Calculated properties

Crystal & Space group & System & Functional & Remark & Work function [eV] & measured \\
\hline
tetragonal ThCu$_2$Si$_2$ (100) surface & P4/nmm & thickness t = 4.1 Å & r²SCAN+SOC & - & 4.11 & - \\
IrCo2 & P-3m1 & (11-20) surface, 5.3 Å film & DFT (r2SCAN) & - & 4.67 & - \\
tetragonal Nb$_5$CN$_4$ (110) surface & I4/m & thickness t = 9.9 Å & DFT-PBE & - & 3.27 & - \\
monoclinic Fe$_2$VSe$_4$ & C2/m & free-standing 2D crystal, number of layers: 2 & rev-vdW-DF2 & - & 4.96 & - \\
rutile WO2 & P42/mnm & (100) surface, 5.0 Å film & DFT-PBE & - & 6.22 & WO2 (P21/c): work function = 4.95 eV \\
ZrSnSe4 & - & sheet & DFT-PBE & doubtful & 5.78 & - \\
ZnPt & - & (001) slab, approx. thickness 7 Å, Cd instead of the outermost Pt & DFT-PBEsol & - & 4.26 & - \\
β-cobalt metal (001) surface & - & thickness t = 6.9 Å & DFT-PBEsol & - & 4.72 & Co (fcc, Fm-3m): work function = 5 eV \\